Simulation summary

According to LAK on r2SCAN geometries, an O atom (bonded to 4 Zn; 2.50 Å from the defect) at interstitial H (charge -1; as H on metal; nearest metals Zn at 1.6 Å, Zn at 1.7 Å, Zn at 2.8 Å, Zn at 2.8 Å and Ga at 2.9 Å) in amorphous indium gallium zinc oxide with an atomic ratio of In:Ga:Zn = 1:3:6 (remark: such values missed their lab check; a learned potential made the glass; usually not the lowest form at this charge; includes a lasting rearrangement of the glass; the sign means little, as η is near 1) has a quadrupole coupling C_Q of ¹⁷O of 1.84 MHz.
At the r²SCAN level, the recoil ejection of H2S from the surface of monolayer MoS2 with 8.6 H per nm² added (H2S launched as a whole along the outward normal, its S having 1 bond to surface Mo and lying 0.66 Å below the outermost atom, 1.40 nm² surface cell, T = 0 K) shows a length of its S-Mo bond to the surface (before the kick) of 2.76 Å, a mean S-H bond length within the group (before the kick) of 1.38 Å, a total Bader charge of the group (before the kick) of 0.09 e, a Bader charge of the kicked S (before the kick) of -0.10 e and a mean Bader charge of the Mo bonded to it (before the kick) of 1.04 e.
At the r²SCAN level, an In atom (bonded to 6 O; 3.97 Å from the defect) at an O vacancy (charge 0; the missing O was bonded to 2 In and 1 Ga; nearest metals In at 1.9 Å, In at 2.1 Å, Ga at 2.1 Å, In at 3.4 Å and In at 3.5 Å) in amorphous ternary oxide containing indium and gallium in a mole ratio of 3 to 1 (remark: such values missed their lab check, which had only other elements; a learned potential made the glass; it may ionize in a larger cell) shows a quadrupole coupling C_Q of ¹¹⁵In of 149 MHz and a field-gradient asymmetry η of 0.47.
At the rev-vdW-DF2//r2SCAN+rVV10 level, the etch step *ZnF2 + *O + HF(g) + H2O(g) → *ZnF2-F + *O-H + H2O(g), where F is shared with Zn and Zn (HF splitting its H-F bond over ZnF2 and O, with H2O as the proton's relay) on fluorinated wurtzite ZnO(0001), with 5.6 bridging F per nm² (1.08 nm^2 surface supercell) (remark: not checked against measurements; other bonds change too; the polar slab has an unscreened field; the product isn't quite the equation's) shows a reaction energy (from the separated reactants to the separated products) of -0.57 eV, a reaction energy (from the separated reactants to the adsorbed products, before desorption) of -1.58 eV and a desorption energy of the gaseous product of 1.02 eV.
At the collision-limit rate theory on r2SCAN-D4//ωB97X-D3(BJ) level, the gas-phase conversion of YCl3 to Y(SiHCl2)Cl2 via silylation by SiH2Cl2 with release of HCl (remark: not checked against measurements; no saddle was found, and the real rate may be far lower; a species has a lower isomer; an atom bridges the metal and another atom in the product) shows a log10 of an upper bound on the rate constant in cm³ molecule⁻¹ s⁻¹ (100 °C, high-pressure limit) of -31.9, a log10 of an upper bound on the rate constant in cm³ molecule⁻¹ s⁻¹ (200 °C, high-pressure limit) of -27.2, a log10 of an upper bound on the rate constant in cm³ molecule⁻¹ s⁻¹ (300 °C, high-pressure limit) of -24.1 and a log10 of an upper bound on the rate constant in cm³ molecule⁻¹ s⁻¹ (400 °C, high-pressure limit) of -21.9.
According to r2SCAN+rVV10, the etch step *GaF + HF(g) → *GaF-F + H (on 1 P) (HF splitting its H-F bond; once the site has reacted with 1 HF) on pristine GaP(110) surface (1.25 nm^2 surface supercell) (remark: not checked against measurements; other bonds change too; the product isn't quite the equation's) has a reverse barrier of 1.37 eV.
At the harmonic transition-state theory on r2SCAN+rVV10//rev-vdW-DF2 level, the reaction HCOOH* → HCO* + OH* on Ru(0001) precovered with 1.3 dmbd per nm² (1.59 nm² cell, dmbd: 2,3-dimethylbutadiene) (remark: the same calculation in rev-vdW-DF2 missed its lab check on clean surfaces' barriers; any barrier to entering the layer is left out) shows a log10 of the reaction probability per collision from the gas (300 °C, if the layer doesn't block it) of 0.0.
At the HSE06 on r2SCAN geometries level, a Ga atom (neighbours O at 1.79, 1.87, 1.87 and 2.00 Å; nearest metal In at 3.01 Å; 2.3 Å from the defect) at an O vacancy (charge +2; the missing O was bonded to 1 In and 3 Ga; nearest metals Ga at 2.2 Å, Ga at 2.3 Å, Ga at 2.3 Å, In at 2.7 Å and Ga at 3.0 Å) in amorphous ternary oxide containing indium and gallium in a mole ratio of 1 to 1 (remark: such values missed their lab check; a learned potential made the glass) shows a quadrupole coupling C_Q of ⁷¹Ga of 37.2 MHz and a field-gradient asymmetry η of 0.58.
According to r2SCAN+rVV10, the ligand transfer F* + SiCl2(CH3)2 → Cl* + SiFCl(CH3)2, which hands Cl to a top Ga atom (originally bonded to 3 F and 2 O) on F-terminated β-Ga2O3(010) (11.6 F/nm²) (1.37 nm^2 surface supercell) (remark: not checked against measurements; the surface is metastable, as it has a lower form) has an energy of the most strongly bound state found (relative to the separated reactants) of -1.96 eV.
According to rev-vdW-DF2, an ordered monolayer of C6H6O (R-OH → RO* + H*, R = phenyl, H* on a surface anion) on ZrO2(001) (monoclinic, clean surface) (grafting density 3.73 molecules/nm², 1 per simulation cell) (remark: this kind of calculation missed its lab check) has a monolayer thickness (from the uncoated surface's top atom to the molecules', not counting H) of 4.5 Å.
At the rev-vdW-DF2//r2SCAN+rVV10 level, the reaction 1/2 O2(g) → O(surface) on O-covered InP(110) at a coverage of 24.5 O atoms/nm², starting from the clean surface (1.47 nm^2 surface supercell) (remark: r2SCAN+rVV10 missed its lab check on metals; a rebuilt layer, which a real surface needn't reach) shows a mean reaction energy (from zero up to this coverage) of -2.90 eV and a mean reaction energy (from 16.3 per nm² up to this coverage) of -2.83 eV.
According to r2SCAN+rVV10, BaTiO3 in the perovskite structure with 4 Ca and 4 Hf substituting for Ba and Ti, respectively, per 8 f.u. (single SQS, zero stress, space group P1) (remark: not checked against measurements) has a mean bond length of Ba of 2.810 Å, a shortest bond of Ba of 2.622 Å, an effective coordination number of Ba of 10.5, a largest displacement of Ba from its ideal site of 0.15 Å, a mean bond length of Ca of 2.540 Å and a shortest bond of Ca of 2.360 Å.
At the ωB97M-V/SMD//B3LYP-D4 level, the Zr(OH)3-OZr(OH)3 cluster model of ZrO2 at the fourth transition state of its aqueous Zr-O bond cleavage by HF2⁻ (2 further explicit waters, etchant at 1 mol/L, a path on which the metal first binds the new group; at this point: Zr-O breaks) shows a Zr-O Wiberg bond order (bond to the leaving group) of 0.06, an intrinsic atomic orbital charge on the central Zr of 1.84 e and an intrinsic atomic orbital charge on the leaving O of -0.88 e.
At the rev-vdW-DF2//r2SCAN+rVV10 level, the etch step (*Ge)2(*GeH)Ge(OH) + HCl(g) → (*Ge)2GeCl(OH) + *GeH2 (HCl breaking the Ge-Ge dimer bond) on OH/H-terminated Ge(100)-(2×1) (one of each per dimer, all OH on one side of the row) (at the Ge whose 2.51 Å bond ruptures, initially bound to O at 1.80 Å and to Ge at 2.44, 2.45 and 2.51 Å, lateral cell area 1.28 nm²) (remark: not checked against measurements) shows a reaction energy (from the separated reactants to the product) of -0.66 eV.
At the HSE level, interstitial H near the a-HfO2/a-Al2O3 interface (d = 1.1 Å from interface 1 into a-Al2O3, bonding: 1 O (q = +1), 1 Al + 1 Hf (q = -1)) (remark: one site in one model; a metastable level; this method missed its lab check; includes rebonding) shows a vertical level above valence band of amorphous HfO2 (charge 0 to -1) of 4.53 eV, a relaxation energy after the vertical transition (charge 0 to -1) of 2.50 eV, a vertical level above valence band of amorphous HfO2 (charge -1 to 0) of 0.16 eV, a relaxation energy after the vertical transition (charge -1 to 0) of 1.87 eV and a mass-weighted displacement ΔQ between the charge states (0/-1) of 5.6 amu^½ Å.
According to LAK on r2SCAN geometries, the 24 In atoms in amorphous indium gallium zinc oxide with an atomic ratio of In:Ga:Zn = 2:3:1 (quenched structure 4, no defects) (remark: such values missed their lab check, which had only other elements; a learned potential made the glass) has a mean size of the quadrupole coupling C_Q of ¹¹⁵In (over all) of 217 MHz, a mean size of the quadrupole coupling C_Q of ¹¹⁵In (over the 17 bonded to 5 O) of 220 MHz and a mean size of the quadrupole coupling C_Q of ¹¹⁵In (over the 6 bonded to 6 O) of 193 MHz.